According to r²SCAN with half a core hole, an O atom (neighbours In at 2.07 Å (which has 5 O), In at 2.12 Å (5 O), In at 2.16 Å (5 O)) in amorphous InGaZnO4 of low density (4.75 g/cm³) (defect-free, quenched sample 8, 1 eV broadening, energy scale calibrated to ZnO's measured peak) (remark: not checked against measurements; a learned potential made the glass) has a peak cross-section of the O K-edge absorption (1st of 3 peaks) of 0.93 Mb, a peak cross-section of the O K-edge absorption (2nd of 3 peaks) of 0.84 Mb and a peak cross-section of the O K-edge absorption (3rd of 3 peaks) of 0.96 Mb.